First-principles data

## Ru(0001) (clean surface), reaction [C2H3O2]* + HfCp2Me2 → Me* + [C2H3O2]Hf(C5H5)2Me* (HfCp2Me2 = bis(cyclopentadienyl)dimethylhafnium) at a full inhibitor layer of acetic acid (bound by AcOH → C2H3O2* + ½ H2; 7.6 per nm²), less one molecule per cell,, 1.57 nm² cell
r2SCAN+rVV10 results
remark: an unconfirmed saddle
transition-state Hf–O distance (reacting atoms): 2.14 angstrom
transition-state Hf–C distance (reacting atoms): 2.89 angstrom
transition-state C–Ru distance (reacting atoms): 3.29 angstrom